According to MACE-MPA-0+D3(BJ) (machine-learned potential), In2AlP3 in Cc has a volume of 23.9 Å³/atom. At the LDA level, MgCoO2 in Pmmm (-2% biaxial strain in the (100) plane) shows a longest Mg–X distance (X = first-shell neighbor) of 2.054 Å and an out-of-plane strain normal to (100) of 1.667 %. According to PET-OMat-S (machine-learned potential), Ti4C3N in Pm-3m (remark: without LO-TO splitting) has an ω_max(Γ) of 594 cm^-1. At the PBEsol level, LaRh2InPb in I4mm shows a volume of 22.3 Å³/atom. According to PET-OMat-S (machine-learned potential), CdZnNI in R3m has an enthalpy of formation of 0.19 eV per atom. According to PBEsol+D3, Na2SiO3 in Cmc2_1 (biaxially strained by -1.2% in the (010) plane) has a strain energy of 1.215 meV/atom and a mean in-plane stress (negative in compression) of -1.316 GPa. At the r2SCAN level, fcc Ir in Fm-3m shows a B0 of 379 GPa. In experiments on it, the bulk modulus is 358 GPa (298 K). At the PBE+U level, Cu2FCl in P4/mmm (at p = 4 GPa) shows a volume of 13.5 Å³/atom. At the r2SCAN level, Mo3Co in P4/mmm shows a density of states N(E) averaged over approximately EF ± 0.2 eV of 0.730 states/eV per atom, a mean Fermi velocity ⟨vF⟩ of 4.623 10⁵ m/s, a degree of spin polarisation around EF of 18.40 % and a largest local magnetic moment (spin contribution) of 1.797 μ_B. At the PET-OMat-S (machine-learned potential) level, Li3VTe4 in Pm-3m (remark: without LO-TO splitting) shows an ω_max(Γ) of 261 cm^-1. According to GFN1-xTB (tight binding), ordered Si0.5Ge0.5 in Cm has a theoretical E_gap of 0.38 eV. Measurements on Si0.5Ge0.5 (alloy, amorphous) find an optical gap of 1.43 eV (film, hydrogenated a-Si,Ge:H, about 50 at.% Ge, magnetron sputtered, Tauc plot). At the HSE06@PBE level, ordered Ga0.875Al0.125P in P3m1 shows a theoretical smallest direct gap of 2.207 eV. According to WC, PdNiGeSi in Pmn21 (remark: doubtful: it includes the strain energy of another functional's geometry) has an enthalpy of formation of -0.45 eV per atom. According to r²SCAN+rVV10, In2GaAsSb2 in P3m1 (at p = 6 GPa) (remark: without LO-TO splitting) has an ω_max(Γ) of 243 cm^-1. At the PBE level, ordered Mg0.25Zn0.75Te in P3m1 shows a hole effective mass (harmonic mean over directions) of 0.246 m0. According to PBE, CaZrAs2 in R-3m has an enthalpy of formation of -1.19 eV per atom. At the LAK level, ordered GaP0.75Sb0.25 in Amm2 shows a volume of 23.3 Å³/atom. According to PET-OMat-S (machine-learned potential), Ga3Al3PAs5 in P3m1 has a Voigt–Reuss–Hill shear modulus of 40.22 GPa, an aggregate Young's modulus Y (VRH) of 99.93 GPa, an elastic constant C11 of 122.6 GPa, an elastic constant C12 of 42.39 GPa, an elastic constant C13 of 27.54 GPa and an elastic constant C33 of 141.6 GPa. At the PBE+D3(BJ) level, InVTe3 in P3m1 (biaxially strained by -2% in the (0001) plane) shows a cell parameter a of 4.028 Å, a unit-cell edge length c of 10.17 Å, a density of 6.375 g/cc, a mean nearest-neighbour distance of 2.755 Å, a shortest bond length from Te to its first coordination sphere of 2.734 Å and a longest Te–X distance (X = first-shell neighbor) of 2.784 Å. At the RPBE level, gamma-TiH in P42/mmc (at 7.5 GPa) shows a density of states N(E) averaged over approximately EF ± 0.2 eV of 0.530 states/eV per atom and a mean Fermi velocity ⟨vF⟩ of 2.696 10⁵ m/s. According to TPSS, ordered Ta1.5Nb1.5Sn in Pmm2 has a density of states N(E) averaged over approximately EF ± 0.2 eV of 1.141 states/eV per atom. According to PW91, Ga3N2P in P6_3mc has a density of states N(E) averaged over approximately EF ± 0.4 eV of 0.062 states/eV per atom. At the r2SCAN level, a sheet of ordered Ga0.5Al0.5Te (under an in-plane biaxial strain of +1.6%) (remark: doubtful) shows an electron affinity of 3.63 eV. According to SevenNet-l3i5 (machine-learned potential), ZnGeN2 in P3m1 has an enthalpy of formation of -0.04 eV per atom. According to PBEsol, MoW2NbC4 in Pmm2 (at p = 5 GPa) has a density of states N(E) averaged over approximately EF ± 0.2 eV of 0.356 states/eV per atom. According to LDA, Sc2InAlO6 in R3 has an enthalpy of formation of -3.28 eV per atom. At the PBE level, In2GaAlSb4 in P3m1 (biaxially strained by -3.6% in the (11-20) plane) shows a volume of 31.8 Å³/atom. At the PBE+D3(BJ) level, W3ReS2Se6 in Pm shows a density of states N(E) averaged over approximately EF ± 0.4 eV of 0.207 states/eV per atom. At the PBEsol level, TaGe2 in I4/mmm (+2% uniaxial strain parallel to [100]) shows a density of states N(E) averaged over approximately EF ± 0.2 eV of 0.269 states/eV per atom, a mean Fermi velocity ⟨vF⟩ of 7.965 10⁵ m/s, a strain energy of 4.021 meV/atom and a σ (uniaxial, tension positive) of 3.937 GPa. At the PBE+D3(BJ) level, HfZrI4Cl4 in P2 (fixed HfZrBr4Cl4 cell) shows a mean nearest-neighbour distance of 2.548 Å and a first-shell ⟨d⟩ at the I site of 2.818 Å. At the PBE level, PbSrTi2O6 in Fm-3m (-1% uniaxial strain parallel to [001]) shows a theoretical smallest direct gap of 1.874 eV. At the PBEsol level, Co9Ag2Cu in Pm shows a shortest bond length from Cu to its first coordination sphere of 2.426 Å and a longest Cu–X distance (X = first-shell neighbor) of 2.825 Å.